Calculated properties

Compound  System  Theory  Remark  Result
a-InGaZnO4 at a low density of 5.24 g/cm³  O atom (bonded to 1 In and 2 Ga; 3.67 Å from the defect) at interstitial H (charge +1; as a hydroxyl; nearest metals Ga at 2.4 Å, In at 2.6 Å, Zn at 2.7 Å, Ga at 2.9 Å and Zn at 3.4 Å)  HSE06 on r2SCAN geometries  such values missed their lab check; a learned potential made the glass  quadrupole coupling C_Q of ¹⁷O 6.20 MHz
a-InGaO (In:Ga = 1:5)  O atom (bonded to 3 Ga; 3.08 Å from the defect) at an O vacancy (charge 0; the missing O was bonded to 3 Ga; nearest metals Ga at 1.4 Å, Ga at 1.8 Å, Ga at 2.2 Å, Ga at 3.4 Å and Ga at 3.4 Å)  HSE06 on r2SCAN geometries  such values missed their lab check; a learned potential made the glass  quadrupole coupling C_Q of ¹⁷O 6.52 MHz
amorphous In-Ga-Zn-O (In:Ga:Zn = 3:2:1)  O atom (bonded to 2 Ga and 1 Zn; 3.28 Å from the defect) at an O vacancy holding one H (charge -1; as H on metal; the missing O was bonded to 1 In, 2 Ga and 1 Zn; nearest metals Ga at 1.8 Å, In at 1.9 Å, Ga at 2.3 Å, Zn at 2.3 Å and Ga at 3.5 Å)  r²SCAN  such values missed their lab check; a learned potential made the glass; metals trap two of the electrons, and in HSE06 such forms are almost never as stable as charge +1  quadrupole coupling C_Q of ¹⁷O 3.53 MHz; field-gradient asymmetry η 0.54
a-GaZnO (Ga:Zn = 2:1)  O atom (bonded to 2 Ga and 1 Zn; 2.79 Å from the defect) at an O vacancy holding two H (charge 0; as two H on metals; the missing O was bonded to 3 Ga; nearest metals Ga at 1.8 Å, Ga at 2.1 Å, Ga at 2.2 Å, Zn at 3.4 Å and Ga at 3.5 Å)  r²SCAN  such values missed their lab check; a learned potential made the glass  quadrupole coupling C_Q of ¹⁷O 4.24 MHz; field-gradient asymmetry η 0.40
amorphous Ga-Zn oxide (Ga:Zn = 1:2)  O atom (bonded to 1 Ga and 2 Zn; 2.85 Å from the defect) at interstitial H (charge -1; as H on metal; nearest metals Ga at 1.6 Å, Ga at 2.4 Å, Zn at 3.0 Å, Zn at 3.2 Å and Zn at 3.3 Å)  LAK on r2SCAN geometries  such values missed their lab check; a learned potential made the glass; usually not the lowest form at this charge; includes a lasting rearrangement of the glass; the sign means little, as η is near 1  quadrupole coupling C_Q of ¹⁷O -4.55 MHz
amorphous In-Ga-Zn-O (In:Ga:Zn = 4:2:3)  O atom (bonded to 3 In and 1 Zn; 3.03 Å from the defect) at an O vacancy with one H 2.2 Å away (charge -1; as H on metal; the missing O was bonded to 2 In and 2 Ga; the metals nearest to the vacant site are In at 1.5 Å, Zn at 1.7 Å, In at 2.3 Å, Ga at 2.8 Å and Ga at 3.7 Å)  r²SCAN  such values missed their lab check; a learned potential made the glass; metals trap two of the electrons, and in HSE06 such forms are almost never as stable as charge +1; the sign means little, as η is near 1  quadrupole coupling C_Q of ¹⁷O -1.77 MHz; field-gradient asymmetry η 0.93
a-InZnO (In:Zn = 1:2)  O atom (bonded to 1 In and 3 Zn; 3.82 Å from the defect) at an O vacancy (charge +2; the missing O was bonded to 2 In and 2 Zn; nearest metals Zn at 2.2 Å, Zn at 2.7 Å, In at 2.8 Å, In at 3.0 Å and Zn at 3.1 Å)  r²SCAN  such values missed their lab check; a learned potential made the glass  quadrupole coupling C_Q of ¹⁷O -1.30 MHz; field-gradient asymmetry η 0.17
a-InZnO (In:Zn = 2:1)  O atom (bonded to 2 In and 2 Zn at 1.89 to 2.21 Å), defect-free quenched configuration #4  LAK on r2SCAN geometries  such values missed their lab check; a learned potential made the glass  quadrupole coupling C_Q of ¹⁷O -2.03 MHz
amorphous In-Ga-Zn-O (In:Ga:Zn = 1:1:2)  O atom (bonded to 2 In and 2 Zn at 1.95 to 2.25 Å), defect-free quenched configuration #8  LAK on r2SCAN geometries  such values missed their lab check; a learned potential made the glass  quadrupole coupling C_Q of ¹⁷O 2.11 MHz
a-GaZnO (Ga:Zn = 1:1)  O atom (bonded to 2 Ga and 1 Zn; 3.22 Å from the defect) at interstitial H (charge -1; as a hydroxyl; nearest metals Zn at 2.5 Å, Zn at 2.6 Å, Zn at 3.0 Å, Ga at 3.0 Å and Zn at 3.2 Å)  r²SCAN  such values missed their lab check; a learned potential made the glass; metals trap two of the electrons  quadrupole coupling C_Q of ¹⁷O 4.22 MHz; field-gradient asymmetry η 0.63
amorphous In-Ga-Zn-O (In:Ga:Zn = 1:3:6)  O atom (neighbours Zn at 1.98 Å (which has 4 O), Zn at 1.99 Å (4 O), Zn at 2.01 Å (4 O), In at 2.18 Å (3 O); 1.54 Å from the defect) at an O vacancy (charge 0; the missing O was bonded to 1 In, 1 Ga and 2 Zn; nearest metals In at 1.6 Å, Ga at 1.9 Å, Zn at 2.1 Å, Zn at 2.1 Å and Zn at 3.5 Å)  r²SCAN  such values missed their lab check; a learned potential made the glass; the sign means little, as η is near 1  quadrupole coupling C_Q of ¹⁷O 1.85 MHz; field-gradient asymmetry η 0.91
amorphous In-Ga-Zn oxide (In:Ga:Zn = 1:4:1)  O atom (bonded to 3 Ga and 1 Zn; 2.92 Å from the defect) at interstitial H (charge +1; as a hydroxyl; nearest metals Zn at 2.5 Å, Ga at 2.5 Å, Ga at 2.6 Å, Zn at 2.6 Å and Ga at 2.7 Å)  HSE06 on r2SCAN geometries  such values missed their lab check; a learned potential made the glass  quadrupole coupling C_Q of ¹⁷O 4.10 MHz